{"formula": "GdScIr4", "sg": "F-43m", "xc": "PBEsol, fully quasi-harmonic", "mean linear thermal expansion at 300 K in the full quasi-harmonic approximation by PBEsol [10⁻⁶/K]": 8.1}